DFT results

Formula & Symmetry & Method & Cell volume per atom [Å³/atom] \\
\hline
C3 Ta2 Ti1 & C2/m & TM & 10.7 \\
Au1 In1 Mg1 & F$\bar{4}$3m & PBEsol & 22.1 \\